We ran rev-vdW-DF2 on Sn$_2$Zr$_3$S$_3$Se$_7$ (space group P3m1, #156) and found that its m$_h$* (harmonic average over directions) is 0.652 mₑ.

We ran HISS on krypton (space group Fm$\bar{3}$m, #225) (at 2 GPa) (remark: doubtful) and found that its m$_h$* (harmonic average over directions) is 1.388 mₑ.

When strontium aluminum niobate (space group Fm$\bar{3}$m, #225) (+2.25% biaxial strain in the (111) plane) is calculated with DFT-HSE06 (remark: doubtful: the result may have an error that comes from the set-up or the analysis), the m$_h$* (harmonic average over directions) is 1.204 mₑ.

We ran DFT-HSE06 on PbB$_2$S$_4$ (space group I422, #97) (remark: doubtful) and found that its m$_h$* (harmonic average over directions) is 0.543 mₑ.